Computed values

| Crystal | Symmetry | Theory | Remark | Enthalpy of formation [eV atom⁻¹] | lab value |
|---|---|---|---|---|---|
| YScAl₂O₆ | P2₁/c | MACE-MPA-0 (machine-learned potential) | - | -3.23 | - |
| AuGaTe₂ | P3̄m1 | PET-OMat-S (machine-learned potential) | - | -0.06 | - |
| AgFeSi2O6 | C2/c | PBE+U | - | -2.39 | - |
| MgCdSeTe | Pmm2 | DFT-PBEsol | - | -0.72 | - |
| Cs₄HfSnCl₁₂ | R3̄m | DFT-PBEsol | - | -1.84 | - |
| Ni3Pb2Si3P6 | I-43m | DFT-PBE | - | -0.08 | - |
| Pt₂GeSi | P2₁/c | MACE-MPA-0 (machine-learned potential) | - | -0.59 | - |
| Ba₂AsTaO₆ | P4/mmm | DFT (LDA) | - | -2.97 | - |
| Bi2RuFeO6 | R3 | DFT-r2SCAN | doubtful: it includes the strain energy of another functional's geometry | -1.27 | - |
| Hf₂W₂NbN₅ | Cm | DFT-PBEsol | - | -1.09 | - |
| Ni₂B | I4/mcm | PET-OMat-S (machine-learned potential) | - | -0.28 | formation enthalpy -63.8 kJ/mol, or -0.22 eV/atom (tetragonal, 298 K) |
| wurtzite SiC | - | MS2 | doubtful: it includes the strain energy of another functional's geometry | -0.27 | SiC (phase not stated): formation enthalpy -65.3 kJ/mol (298 K) |